Calculated properties

Al/Re(0001) (single adatom, B step, triangular microfacet) by transition-state theory on RPBE with r2SCAN+rVV10's prefactor (remark: the same calculation in r2SCAN+rVV10 missed its lab check on barriers) => adatom jump rate per path on the terrace at 25 °C 8.6e+08 s⁻¹, adatom jump rate per path on the terrace at 100 °C 4.7e+09 s⁻¹, adatom jump rate per path on the terrace at 250 °C 3.2e+10 s⁻¹, adatom jump rate per path on the terrace at 400 °C 9.4e+10 s⁻¹
hydroxylated (-111) surface of monoclinic HfO2 with 2.3 terminal and 2.3 bridging OH groups per nm², C atom (in C8H19N2OW; bonded to 3 H and C; one of 6 alike) of the adsorbed product of the step O-W(NtBu)2(NMe2)* + H2O → O-W(NtBu)2(OH)* + HNMe2 (earlier: W(NtBu)2(NMe2)2 binds at O-H and loses NMe2 as HNMe2), at a coverage of 0.76/nm² by r2SCAN+rVV10 (remark: the product may have lower forms) => interatomic distance between bonded C and H atoms 1.09 Å, C–C bond length 1.53 Å, vertical distance above the highest heavy atom of the adsorbate-free surface 3.0 Å
InP, vacant indium site paired with phosphorus-site selenium, charge -1, spin 1/2, about Cs symmetry, nucleus: P with 3 In at 2.55 Å, with the most spin by r2SCAN on HSE06 geometries (remark: the isotropic part lacks core polarization) => isotropic ³¹P hyperfine coupling constant 373 MHz, dipolar ³¹P hyperfine coupling T (A∥ = A_iso + 2T) 223 MHz
Al/Ru-terminated RuAl(110) with adsorbed CH3CHO by optB88-vdW//rev-vdW-DF2 (remark: the same calculation in rev-vdW-DF2 missed its lab check) => adsorption energy, with more negative values meaning stronger binding -1.47 eV, formation energy w.r.t. CH4(g) + H2O(g) + H2(g) 1.02 eV
Sb in place of one Co atom in the top plane of the Co/Si-terminated CoSi2(110) surface, Sb relaxes off the site by RPBE on rescaled rev-vdW-DF2 geometries (remark: the same calculation in rev-vdW-DF2 missed its lab check on pure metals) => substitutional formation energy E_f (μ_Sb from gaseous SbH3 minus 3/2 H2, μ_Co from ferromagnetic solid Co) -0.55 eV, segregation energy E_seg with respect to the same type of site at a depth of 3.8 Å (negative if this site is favoured) -3.28 eV
cubic SrTiO3 (Pm-3m), Ir on Sr's site, with the pure elements as reservoirs by rev-vdW-DF2 with HSE06 band edges (remark: not checked against measurements) => ΔH_f (E_F = E_VBM + E_g/2) 8.12 eV, favored charge state for the Fermi level at the gap center 1 e
α-quartz SiO2 (P3221), S on O's site next to a vacancy of O, charge -1, spin 1/2, about C1 symmetry, nucleus: O with 2 Si at 1.58 to 1.68 Å, 3.8 Å from the atom with the most spin by DD-PBE0 on HSE06 geometries (remark: a lower, rearranged state exists) => isotropic hyperfine parameter a for ¹⁷O -100 MHz, electron–nuclear dipolar coupling constant T for ¹⁷O (A∥ = A_iso + 2T) -7.67 MHz, e²qQ/h for ¹⁷O -5.30 MHz, atomic spin population (Voronoi partitioning) 0.067 electrons
NH2/NH-terminated β-Si3N4(10-10) with 4.5 NH2 nm⁻² and 4.5 NH nm⁻², B atom (bonded to 3 Cl, and to N of the surface) of intact adsorbed BCl3, at a coverage of 0.76/nm² by PBEsol ΔSCF on r2SCAN+rVV10 geometries (remark: its lab check passed, but had no case like this) => B 1s core-level binding energy (CLBE, from the surface's pre-adsorption vacuum level, aligned to one measured peak) 197.12 eV
amorphous oxide of Ga and Zn in the atomic ratio 1:1, O atom (bonded to 2 Ga and 1 Zn; 3.22 Å from the defect) at an O vacancy (charge 0; the missing O was bonded to 2 Ga and 2 Zn; nearest metals Ga at 1.2 Å, Ga at 1.6 Å, Zn at 2.4 Å, Zn at 2.4 Å and Zn at 3.4 Å) by DFT-r2SCAN (remark: not checked against measurements; a learned potential made the glass; with the core hole its sign may differ) => O 1s BE shift (initial state only) vs. mean O BE of the defect-free film -0.08 eV, O 1s binding energy shift without final-state effects, relative to the same atom in the absence of the defect -0.20 eV
aqueous OH⁻ etching of the Ge-O bond of Ge(OH)3-OH, with 3 extra explicit water molecules and 1 M etchant, via an associative route by ωB97M-V/SMD//B3LYP-D4 (remark: this method missed its lab check) => ΔE‡_elec(gas) contribution to ΔG‡ (25 °C) 47.9 kJ mol⁻¹, continuum solvation contribution to the Gibbs energy of activation at 25 °C 4.8 kJ mol⁻¹, zero-point component ΔE_ZPE of the Gibbs activation energy at 25 °C -8.7 kJ mol⁻¹, thermal enthalpy contribution to the Gibbs free energy of activation at 25 °C -1.3 kJ mol⁻¹, −TΔS contribution to ΔG‡ at 25 °C 0.7 kJ mol⁻¹
the reaction Mo((CH3)3CN)2(N(CH3)2)2* → Mo((CH3)3CN)(N(CH3)2)2* + (CH3)3CN* on Mo(110) precovered with 9.1 CO per nm², 1.75 nm² cell by harmonic transition-state theory on r2SCAN+rVV10//rev-vdW-DF2 (remark: the same calculation in rev-vdW-DF2 missed its lab check on clean surfaces' barriers; the barrier may be far too high, as the path may not begin at the reactant's lowest pose; the layer rearranges into a higher form than its reference, and a lower one may exist; only an estimate, as no saddle converged; may be too fast, as any rise to the separated fragments isn't counted) => log₁₀ of the forward rate constant k_f (s⁻¹) at 200 °C -22.7, log₁₀ of the forward rate constant k_f (s⁻¹) at 300 °C -17.2, log₁₀ of the forward rate constant k_f (s⁻¹) at 400 °C -13.2, log10(reaction probability per collision from the gas) at 300 °C, site blocking by the layer ignored -26.8
fluorinated monoclinic ZrO2(001), with 7.5 bridging F per nm², etch step *ZrF2 + HCl(g) → *ZrF2-Cl + H (on 1 O) (HCl splitting its H-Cl bond), simulation cell of 1.07 nm² by HSE06-D3(BJ)//r2SCAN+rVV10 (remark: not checked against measurements) => product energy relative to the separated reactants -1.32 eV
rutile (TiO2), titanium-site chromium, charge +1, spin 1/2, about C1 symmetry, nucleus: O with 1 Cr at 1.84 Å and 2 Ti at 2.01 to 2.06 Å, 1.84 Å from the atom with the most spin by DFT-HSE06 => spin-up minus spin-down p occupation in the atom's PAW sphere -0.015 electrons
Ge, interstitial lithium atom paired with the vacancy, total magnetic moment 1 μB for q = -2 and 0 μB for q = -3 by HISS (remark: this method missed its lab check) => (2-/3-) charge transition level above the VBM 0.69 eV, (2-/3-) charge transition level below the CBM 0.37 eV
vapor-phase conversion of RhCl3 into RhH(SH)Cl3 via H2S oxidative addition by ωB97X-D3(BJ) (remark: a ground state's spin is unsure) => activation entropy at 298 K and 1 bar relative to the separated reactants on the singlet surface -161.3 J/(mol K), zero-point energy correction to the activation enthalpy from separated reactants (singlet pathway) 6.6 kJ mol⁻¹
the aqueous cleavage of the Si-Si bond of SiF2-Si on an edge of a ten-atom cage cut from silicon and capped with H, as on a (100) face (a cluster model of silicon) by HF2⁻ with NH4⁺, 3 further explicit waters, etchant at 1 mol/L, its parts already together, associative path by LC-ωPBE-D3(BJ)/SMD//B3LYP-D4 (remark: this method missed its lab check) => effective activation Gibbs energy at 25 °C (maximum rise above the lowest preceding minimum, reactants included) 75.7 kJ mol⁻¹, log10 of the Eyring rate constant per bond (s⁻¹) at 25 °C and 1 M preassociated etchant -0.5
NbN (P-6m2), Mn on Nb's site by RPBE on r2SCAN geometries (remark: not checked against measurements) => solution energy of Mn relative to bulk Mn and bulk Nb 2.07 eV
amorphous oxide of Ga and Zn in the atomic ratio 2:1, O atom (bonded to 2 Ga and 1 Zn; 2.73 Å from the defect) at interstitial H (charge +1; as a hydroxyl; nearest metals Ga at 2.4 Å, Zn at 2.5 Å, Zn at 2.6 Å, Ga at 2.8 Å and Ga at 3.1 Å) by DFT-r2SCAN (remark: such values missed their lab check; a learned potential made the glass) => ¹⁷O C_Q 4.75 MHz, electric field gradient asymmetry parameter 0.86
zinc-blende CdTe (F-43m), Zn on Cd's site, charge 0 by DFT-r2SCAN (remark: such values missed their lab check, which had only other elements) => Te 3d ΔBE (initial state, defective minus perfect crystal, 4-atom average at 2.7 Å from the defect center) 0.05 eV, Cd 3d ΔBE (initial state, defective minus perfect crystal, 11-atom average at 4.6 Å from the defect center) 0.00 eV, Te 3d ΔBE (initial state, defective minus perfect crystal, 4-atom average at 5.4 Å from the defect center) -0.01 eV
AlN, aluminum-site iridium, charge state -1, 3 unpaired electrons, free-carrier scattering neglected, defect concentration 1 × 10²⁰ cm⁻³ by PBEsol (partly with r2SCAN force constants) + T-matrix and Boltzmann transport (remark: the same calculation in r2SCAN missed its lab check on dopants that give free carriers; the defect's scattering is probably a little low; leaves out scattering by the defect's spin or reorientation) => average rate of phonon scattering by defects at 2 THz 230 ns⁻¹, average rate of phonon scattering by defects at 3 THz 29 ns⁻¹, average rate of phonon scattering by defects at 4 THz 30 ns⁻¹, average rate of phonon scattering by defects at 6 THz 97 ns⁻¹, average rate of phonon scattering by defects at 8 THz 130 ns⁻¹, average rate of phonon scattering by defects at 12 THz 120 ns⁻¹
amorphous In-Ga-Zn oxide (In:Ga:Zn = 3:1:1), O atom (bonded to 2 In, 1 Ga and 1 Zn; 3.13 Å from the defect) at an O vacancy holding two H (charge 0; as two H on metals; the missing O was bonded to 1 In and 2 Ga; nearest metals Ga at 2.0 Å, Ga at 2.2 Å, In at 2.7 Å, In at 3.4 Å and In at 3.6 Å) by DFT-r2SCAN (remark: not checked against measurements; a learned potential made the glass; with the core hole its sign may differ) => O 1s BE shift (initial state only) vs. mean O BE of the defect-free film -0.30 eV, O 1s binding energy shift without final-state effects, relative to the same atom in the absence of the defect 0.02 eV
bixbyite In2O3 (Ia-3), Si on In's site next to Si on In's site, charge +2, C1 symmetry, local vibrational mode: the 4th highest of 8 found about its light atoms by DFT-r2SCAN (remark: its lab check passed, but had no case like this; further local modes may be missing) => harmonic frequency ω 773 1/cm, harmonic frequency with ³⁰Si replacing ²⁸Si at both Si sites of the defect 765 1/cm, harmonic wavenumber after ¹⁶O → ¹⁸O isotopic substitution of one oxygen atom 1.69 Å from the defect's silicon 755 1/cm
bare Ni(100), etch step CCl4(g) → CCl (on 4 Ni) + 3 Cl (each on 4 Ni) (CCl4 breaking its C-Cl bond), 0.96 nm² cell by rev-vdW-DF2//r2SCAN+rVV10 (remark: not checked against measurements) => reaction energy relative to the separated reactants -7.63 eV
uncovered (111) face of iridium, C atom (in C4H12N2Ti; bonded to 3 H and N; one of 4 alike) of the adsorbed product of the step Ti(NMe2)3* → Ti(NMe2)2* + NMe2* (earlier: Ti(NMe2)4 dissociates at its bond to NMe2), at a coverage of 0.98/nm² by PBEsol ΔSCF on r2SCAN+rVV10 geometries (remark: not checked against measurements; the product may have lower forms) => core-level C 1s binding-energy shift (relative to C bonded to 3 H and N in gaseous Ti(NMe2)4, a mean over 8 such atoms, after adding the adsorbate-free surface's work function) 0.09 eV
zinc blende Al0.75Sc0.25N with As on 4.17% of the anion sites, stress-free, one quasi-random Al36Sc12N46As2 cell by r2SCAN+rVV10 => unit-cell volume per cation site 23.38 Å3
near-interface V_O plus Cl for SiO2 on Si3N4, within non-crystalline Si3N4, 0.2 Å from interface no. 1 by DFT-HSE06 (remark: one site in one model; the carrier is trapped on other atoms nearby; the defect moves or rebonds away from this site; not checked against measurements) => binding energy of Cl relative to a free Cl atom (positive if bound), charge state -1 before and after binding 3.14 eV, Cl binding energy with E_F at the conduction band edge of a-Si3N4 (free-atom reference, positive = bound) 3.14 eV
Mg3CdTe4 (P-43m), B on Te's site, an ordered alloy by G₀W₀@r2SCAN + r2SCAN+rVV10 relaxation energies (remark: spin-orbit coupling matters here, and is left out; the host's gap may be too narrow; not converged with the cell's size; not checked against measurements) => (3+/2+) charge transition level above the VBM 0.95 eV
hydrolysis of the Si–O bond in the SiO2 cluster model Si(OH)2F-OSi(OH)3 by H2O in aqueous solution, extra explicit H2O: 6, medium: pure water, mechanism: associative by ωB97M-V/SMD//B3LYP-D4 (remark: this method missed its lab check) => electronic energy of the adduct (third intermediate) referenced to the infinitely separated reactants -37.9 kJ mol⁻¹, electronic energy of the fourth transition state (Si–O bond breaking) with respect to the isolated reactants -33.2 kJ mol⁻¹, ΔE_elec of the product complex vs. separated reactants -59.1 kJ mol⁻¹
CH3CH(CH3)OH* → CH3CH(CH3)O* + H* on Ru(0001) precovered with 11.8 F/nm², in-plane cell area 1.02 nm² by harmonic transition-state theory on rev-vdW-DF2 (remark: this method missed its lab check on clean surfaces' barriers; may be too fast, as any rise to the separated fragments isn't counted) => log₁₀ of the forward rate constant k_f (s⁻¹) at 200 °C -7.2, log₁₀ of the forward rate constant k_f (s⁻¹) at 300 °C -3.5, log₁₀ of the forward rate constant k_f (s⁻¹) at 400 °C -1.0, log10(reaction probability per collision from the gas) at 300 °C, site blocking by the layer ignored -8.2
NiSi (Pnma), vacancy-assisted calcium migration, at a Si lattice site with a paired Si vacancy, cell axes ordered b < a < c by DFT-r2SCAN (remark: not checked against measurements; an upper bound; activation energies built on it missed their lab check) => migration energy along [010] 1.56 eV, upper bound on the barrier to 3D long-range migration, E_m 1.78 eV, maximum saddle-point energy of the dopant-moving jumps, with the lowest dopant–vacancy pair as zero 1.30 eV
GaAs, gallium-site manganese, charge 0, spin 2, about C3v symmetry, nucleus: Mn with 4 As at 2.50 to 2.52 Å, part of the defect and with the most spin by DFT-HSE06 (remark: transition-metal guests' couplings missed their lab check; the orbital term is left out, and may be large) => isotropic hyperfine constant a of ⁵⁵Mn -75.8 MHz, ⁵⁵Mn anisotropic hyperfine coupling b (A∥ = a + 2b) -4.28 MHz
ordered Hf0.5Zr0.5O2 (Pc), hafnium-site tantalum paired with zirconium-site aluminum, polar orthorhombic phase, Hf and Zr in alternate (001) planes, charge +1, spin 1/2, about C1 symmetry, nucleus: O with 1 Al at 1.96 Å, 1 Hf at 2.32 Å and 1 Zr at 2.48 Å, with the most spin by DD-PBE0 on HSE06 geometries (remark: a lower, rearranged state exists) => isotropic hyperfine parameter a for ¹⁷O -45.8 MHz, electron–nuclear dipolar coupling constant T for ¹⁷O (A∥ = A_iso + 2T) -120 MHz, e²qQ/h for ¹⁷O -12.8 MHz, atomic spin population (Voronoi partitioning) 0.794 electrons